## cubic In2O3, Ru_In, charge +1, spin 1, on the In site with 6 O at a mean 2.18 Å, about Ci symmetry, nucleus: In with 6 O at 2.12 to 2.22 Å, 3.83 Å from the atom with the most spin, mean of 2 alike
DD-PBE0 on HSE06 geometries results
NQCC of ¹¹⁵In: -120 MHz
net unpaired spin inside the atomic Voronoi polyhedron: 0.001 electrons

## monoclinic HfO2 in No. 14, C_O–W_Hf, charge +1, spin 1/2, on the O site with 4 Hf at a mean 2.20 Å, about C1 symmetry, nucleus: O with 3 Hf at 2.15 to 2.29 Å and 1 W at 2.25 Å, 2.56 Å from the atom with the most spin
DD-PBE0 on HSE06 geometries results
remark: this charge is never the stable one
Fermi contact hyperfine coupling a_iso of ¹⁷O: -17.4 MHz
uniaxial hyperfine constant b of the oxygen-17 nucleus (A∥ = a + 2b): -5.44 MHz
¹⁷O nuclear quadrupole coupling e²Qq/h: -2.55 MHz
net unpaired spin inside the atomic Voronoi polyhedron: 0.033 electrons

## reaction AlH3(N(CH3)3)* → AlH2(N(CH3)3)* + H* on Al-terminated θ-CuAl2(001) precovered with 2.2 hfac per nm², 1.83 nm² cell, hfac: hexafluoroacetylacetonate
RPBE//rev-vdW-DF2 results
remark: the layer has a lower arrangement that the search missed; counts from the reactant's rearranged layer; the top may be too high, as its layer is in a higher form than the reactant's; the search may have missed a lower arrangement of the layer
ETS − E(gas-phase reactant): 0.06 eV

## substitutional zinc (Zn_Si) near the interface in an amorphous SiO2-on-InGaZnO4 stack, both layers amorphous, 0.8 Å into the amorphous SiO2 from interface 2, at a site bonded to 4 O, Fermi level at the VBM of amorphous InGaZnO4, against hcp Zn and Si
r2SCAN results
remark: one site in one model; includes a wider rearrangement of the stack; not converged with the cell's size; not checked against measurements
E^f (q = 0): 7.23 eV
E^f (q = -1): 7.89 eV
E^f (q = -2): 8.84 eV

## zinc-blende SiGe in No. 216, B_Ge–P_Ge, an ordered alloy, charge 0, Cs symmetry, local vibrational mode: the highest of 10
r2SCAN results
ω_harm: 601 1/cm
harmonic wavenumber for a supercell of 64 lattice sites with single-k-point sampling: 617 1/cm
mode wavenumber in the harmonic approximation (defect B as B-10 rather than B-11): 624 1/cm

## amorphous ternary oxide containing indium and gallium in a mole ratio of 1 to 1, O atom (neighbours Ga at 1.85 Å (which has 4 O), Ga at 1.88 Å (5 O), In at 2.00 Å (5 O); 2.44 Å from the defect) at interstitial H (charge -1; as H on metal; nearest metals Ga at 1.8 Å, In at 2.1 Å, In at 2.3 Å, In at 3.0 Å and Ga at 3.3 Å)
LAK ΔSCF on r2SCAN geometries results
remark: not checked against measurements; a learned potential made the glass; usually not the lowest form at this charge; without the cell's charged background, about 0.2 eV higher per unit of positive charge
oxygen 1s core-level binding energy minus its mean value in the film without defects: -0.56 eV

## reaction Me-amd* → CH3NC(CH3)NCH2* + H* on Ni/Si-terminated NiSi(010) (axes b < a < c), Me-amd: N,N'-dimethylacetamidinate
harmonic transition-state theory on RPBE//rev-vdW-DF2 results
remark: the barrier may be too low, as DFT didn't follow the whole path
log10 of the forward rate constant in s⁻¹ at 200 °C: -1.4
log10 of the forward rate constant in s⁻¹ at 300 °C: 1.1
log10 of the forward rate constant in s⁻¹ at 400 °C: 2.8
log10 of the backward rate constant in site⁻¹ s⁻¹ at 300 °C and unit coverages: -1.2

## AlN(0001) with 3/4 ML of F (1 ML = one per top-layer Al atom), Cl atom (bonded to Al of the surface) of reacted SiMe3Cl (split into C3H9Si (on F) and Cl (on Al)), 1.00 nm⁻² coverage
r2SCAN ΔSCF on r2SCAN+rVV10 geometries results
remark: its lab check passed, but had no case like this; the slab has an unscreened polarization field; the slab's own field lowers the top's lines by roughly 0.55 eV against the substrate's; other products may be lower
Cl 2p3/2 binding energy (referenced to the vacuum level of the adsorbate-free surface, calibrated to one measured line): 204.70 eV

## gaseous WF6(NHMe2), name: (dimethylamine)hexafluorotungsten
G0W0@ωB97X-D3(BJ)//ωB97X-D3(BJ) results
remark: not checked against measurements
binding energy of the occupied level numbered 1 from the HOMO, degenerate sets counted once: 12.2 eV
binding energy of the occupied level numbered 2 from the HOMO, degenerate sets counted once: 13.6 eV
binding energy of the occupied level numbered 3 from the HOMO, degenerate sets counted once: 13.9 eV
binding energy of the occupied level numbered 4 from the HOMO, degenerate sets counted once: 14.3 eV
binding energy of the occupied level numbered 5 from the HOMO, degenerate sets counted once: 14.3 eV
binding energy of the occupied level numbered 6 from the HOMO, degenerate sets counted once: 14.3 eV

## Al(CH3)2ClI* dissociating to Al(CH3)ClI* + CH3* on Al/Cu-terminated η2 CuAl(001) in the b < c < a axis convention
r2SCAN+rVV10//rev-vdW-DF2 results
remark: the same calculation in rev-vdW-DF2 missed its lab check
energy barrier for the surface reaction from the adsorbed initial state: 0.90 eV

## a free-standing (001) film of 6 cation layers cut from monoclinic (P21/c) HfO2, 2×1 cell, bare, doped with 2 Dy for Hf and 1 O vacancy per 53 Å² cell, dopants in the second cation layer
r2SCAN on r2SCAN+rVV10 geometries results
remark: not checked against measurements; includes a lasting rearrangement of the host
solution energy per Dy, taking up bixbyite Dy2O3 and giving off monoclinic HfO2: 0.505 eV per Dy
dopant-induced shift in the vacuum-level step ΔE_vac (dopant side minus far side): 0.62 eV

## Ge(100)-(2×1):H,OH with one of each on every dimer and all OH along the same edge of the row, adsorbed product of the step O-H* + AlMe3 → O-AlMe2* + CH4, 0.78 nm⁻² coverage
r2SCAN on r2SCAN+rVV10 geometries results
remark: the product may have lower forms
adsorption-induced vacuum level shift ΔE_vac (relative to the surface without adsorbate): 0.34 eV